{"compound": "GaSe-prototype AlTe (one layer) over a polar α-In2Se3-prototype In2S3 monolayer", "system": "GaSe-structured AlTe on the sixfold side of the polar layer, 1×1 on 1×1 cells, polar layer strained to fit, its dipole pointing away from AlTe", "method": "rev-vdW-DF2 with spin-orbit coupling", "remark": "not checked against measurements; rough, as the gap is nearly or fully closed", "valence band edge of GaSe-type AlTe relative to the vacuum below the polar layer [eV]": -4.864, "conduction band edge of GaSe-type AlTe relative to the vacuum below the polar layer [eV]": -3.154}
{"compound": "interstitial O near the interface of amorphous Al2O3 on amorphous SiO2", "system": "0.3 Å into the amorphous SiO2 from interface 2, bonded to 1 Al + 1 O + 1 Si at charge 0, bonded to 3 Al at charge -2", "method": "DFT-HSE06", "remark": "one site in one model", "M_tot (spin) for charge state 0 [μB]": 0.00, "minimum bond length at the O atom (O–O bond), charge state 0 [Å]": 1.438, "IAO-based partial atomic charge on O at total charge 0 [e]": -0.44}
{"compound": "ordered Hf0.5Zr0.5O2", "space_group": "Pc, monoclinic", "system": "Ta_Hf-N_O, atomically ordered alloy, global-minimum geometry for each charge state q", "method": "DD-r²SCAN", "remark": "the supercell may bias an open shell's anisotropy; not checked against measurements", "P_min (q = -1, EF at VBM), lowest principal value of the elastic dipole tensor Pij (P > 0 for expansion) [eV]": -1.9, "middle eigenvalue of the elastic dipole tensor, charge state -1, EF at the valence band maximum (positive for lattice expansion) [eV]": 3.9, "most positive principal value of the elastic dipole tensor for charge state -1, Fermi level pinned at the VBM (positive for an expansive defect) [eV]": 5.3}
{"compound": "Pt", "space_group": "Fm-3m, cubic", "system": "pure shear stress on the (110) plane in the [1-10] direction", "method": "DFT-r2SCAN", "remark": "a lower, probably false magnetic state was set aside; past the first instability in r2SCAN", "length of the most stretched Pt–Pt bond at 7% shear strain [Å]": 2.845, "length of the most stretched Pt–Pt bond at 10.5% shear strain [Å]": 2.880, "length of the most stretched Pt–Pt bond at 14% shear strain [Å]": 2.918, "length of the most stretched Pt–Pt bond at 17.5% shear strain [Å]": 2.956, "length of the most stretched Pt–Pt bond at 19.2% shear strain [Å]": 2.975, "length of the most stretched Pt–Pt bond at 20.1% shear strain [Å]": 2.985}